DFT results

| crystal | space group | system | theory | donor ionization energy [eV] | acceptor energy level E$_{A}$ measured from the top of the valence band [eV] | depth of the deepest CTL from the closest band edge [eV] | defect formation energy of interstitial hydrogen in the +1 charge state for E$_{F}$ at the top of the valence band [eV] |
|---|---|---|---|---|---|---|---|
| P$_{2}$Te$_{3}$ | P2$_{1}$/c, No. 14 | H at an interstitial site | r2SCAN+rVV10, against HSE06's band edges | 0.70 | 0.81 | 0.70 | 0.37 |